DFT results

According to DFT (r2SCAN), Ti₃InH (Pm3̄m, cubic) has a g(E_F) of 0.86 per eV per atom.
According to DFT (r2SCAN), TiCd (P4/nmm, tetragonal) has an imaginary part of the dielectric constant due to interband transitions at 3 eV of 20 and an imaginary part of the dielectric constant due to interband transitions at 5 eV of 5.1.